DFT results

InAl<sub>3</sub>P<sub>3</sub>Bi (#156)
functional: PBEsol
volume: 24.1 Å³ per atom